La–Sc co-doped polar o-phase HfO2 (Pca2_1) with La on 6.25% and Sc on 6.25% of cation sites, compensated by vacancies on 3.12% of O sites (stress-free, one quasi-random Hf28La2Sc2O62 cell) was studied in r2SCAN+rVV10, where its mean Bader charge of La equals 2.12 e, its mean Bader charge of Hf equals 2.72 e, its mean Bader charge of Sc equals 2.14 e and its mean Bader charge of O equals -1.36 e.
Within r2SCAN+rVV10, lanthanum-doped ZrO2, monoclinic P21/c polymorph, 6.25% cation-site substitution, 1.56% of O sites vacant as compensation (clamped to the polar phase's (111) plane at 0% biaxial strain, in its own lowest orientation, one quasi-random Zr30La2O63 cell) (remark: the monoclinic phase is strongly distorted) is found to have a mean Bader charge of La of 2.12 e, a mean Bader charge of Zr of 2.67 e and a mean Bader charge of O of -1.34 e.
Within r2SCAN+rVV10, P42/nmc-phase Hf0.5Zr0.5O2 whose cation sites are 12.5% La and whose O sites are 3.12% vacant, the vacancies compensating the dopant (stress-free, one quasi-random Hf14Zr14La4O62 cell) (remark: the tetragonal cell is distorted, and is tetragonal only on average) is found to have a mean Bader charge of La of 2.15 e, a mean Bader charge of Hf of 2.73 e, a mean Bader charge of Zr of 2.69 e and a mean Bader charge of O of -1.36 e.
lanthanum- and fluorine-doped tetragonal HfO2 (space group P42/nmc) with La on 12.5% of the cation sites and F on 6.25% of the anion sites (stress-free, one quasi-random Hf28La4O60F4 cell) was studied in r2SCAN+rVV10 (remark: the tetragonal cell is distorted, and is tetragonal only on average), where its mean Bader charge of La equals 2.15 e, its mean Bader charge of Hf equals 2.73 e, its mean Bader charge of O equals -1.37 e and its mean Bader charge of F equals -0.81 e.
Within r2SCAN+rVV10, lanthanum-doped HfO2, monoclinic P21/c polymorph, 12.5% cation-site substitution, 3.12% of O sites vacant as compensation (stress-free, one quasi-random Hf28La4O62 cell) is found to have a mean Bader charge of La of 2.15 e, a mean Bader charge of Hf of 2.71 e and a mean Bader charge of O of -1.36 e.
Within r2SCAN+rVV10, polar orthorhombic (Pca21) HfO2 with La on 6.25% of the cation sites and Nb on 6.25% of the cation sites ((001) film at +2% biaxial strain, one quasi-random Hf28La2Nb2O64 cell) is found to have a mean Bader charge of La of 2.16 e, a mean Bader charge of Hf of 2.73 e, a mean Bader charge of Nb of 2.86 e and a mean Bader charge of O of -1.35 e.
polar orthorhombic (Pca21) Hf0.5Zr0.5O2 with La on 6.25% of the cation sites and compensating vacancies on 1.56% of the O sites (clamped to the polar phase's (001) plane at -1% biaxial strain, in its own lowest orientation, one quasi-random Hf15Zr15La2O63 cell) was studied in r2SCAN+rVV10, where its mean Bader charge of La equals 2.13 e, its mean Bader charge of Hf equals 2.72 e, its mean Bader charge of Zr equals 2.68 e and its mean Bader charge of O equals -1.35 e.
Hf0.5Zr0.5O2:La,Ce (P21/c monoclinic), La on 12.5% and Ce on 6.25% of cation sites, compensating vacancies on 3.12% of O sites (stress-free, one quasi-random Hf13Zr13La4Ce2O62 cell) was studied in r2SCAN+rVV10, where its mean Bader charge of La equals 2.15 e, its mean Bader charge of Hf equals 2.70 e, its mean Bader charge of Zr equals 2.68 e, its mean Bader charge of Ce equals 2.39 e and its mean Bader charge of O equals -1.34 e.
Within r2SCAN+rVV10, P42/nmc HfO2 containing 6.25 cation% La, compensating O vacancies on 1.56% and further uncompensated O vacancies on 1.56% of the O sites (stress-free, one quasi-random Hf30La2O62 cell) (remark: the tetragonal cell is distorted, and is tetragonal only on average) is found to have a mean Bader charge of La of 2.15 e, a mean Bader charge of Hf of 2.69 e and a mean Bader charge of O of -1.37 e.
antipolar orthorhombic (Pbca) ZrO2 with La on 12.5% of the cation sites and compensating vacancies on 3.12% of the O sites, with the dopants filling adjacent cation planes in turn, normal to the polar phase's b axis (stress-free, Zr28La4O62 cell) was studied in r2SCAN+rVV10, where its mean Bader charge of La equals 2.13 e, its mean Bader charge of Zr equals 2.68 e and its mean Bader charge of O equals -1.35 e.
Within r2SCAN+rVV10, P42/nmc-phase HfO2 whose cation sites are 18.8% La and whose O sites are 4.69% vacant, the vacancies compensating the dopant (stress-free, one quasi-random Hf26La6O61 cell) (remark: the tetragonal cell is distorted, and is tetragonal only on average) is found to have a mean Bader charge of La of 2.15 e, a mean Bader charge of Hf of 2.72 e and a mean Bader charge of O of -1.37 e.
lanthanum-doped Hf0.5Zr0.5O2, monoclinic P21/c polymorph, 18.8% cation-site substitution, 4.69% of O sites vacant as compensation (stress-free, one quasi-random Hf13Zr13La6O61 cell) was studied in r2SCAN+rVV10, where its mean Bader charge of La equals 2.15 e, its mean Bader charge of Hf equals 2.71 e, its mean Bader charge of Zr equals 2.66 e and its mean Bader charge of O equals -1.36 e.
Within r2SCAN+rVV10, P42/nmc-phase ZrO2 with 3.12% La and 3.12% Al cation substitution, compensated by vacancies on 1.56% of the O sites (stress-free, one quasi-random Zr30LaAlO63 cell) is found to have a mean Bader charge of La of 2.16 e, a mean Bader charge of Zr of 2.69 e, a mean Bader charge of Al of 2.58 e and a mean Bader charge of O of -1.36 e.
Within r2SCAN+rVV10, lanthanum and tantalum co-doped HfO2, antipolar orthorhombic phase (Pbca), at 3.12% and 3.12% of cation sites, respectively (stress-free, one quasi-random Hf30LaTaO64 cell) is found to have a mean Bader charge of La of 2.15 e, a mean Bader charge of Hf of 2.73 e, a mean Bader charge of Ta of 3.04 e and a mean Bader charge of O of -1.36 e.
Within r2SCAN+rVV10, Hf0.5Zr0.5O2:La,Ge (P21/c monoclinic), La on 6.25% and Ge on 3.12% of cation sites, compensating vacancies on 1.56% of O sites (stress-free, one quasi-random Zr15Hf14La2GeO63 cell) is found to have a mean Bader charge of La of 2.14 e, a mean Bader charge of Hf of 2.72 e, a mean Bader charge of Zr of 2.68 e, a mean Bader charge of Ge of 2.52 e and a mean Bader charge of O of -1.35 e.
Within r2SCAN+rVV10, Pca2₁ HfO2 with 6.25% La on cation sites, compensated by vacancies on 1.56% of O sites ((111) film at 0% biaxial strain, one quasi-random Hf30La2O63 cell) is found to have a mean Bader charge of La of 2.14 e, a mean Bader charge of Hf of 2.73 e and a mean Bader charge of O of -1.37 e.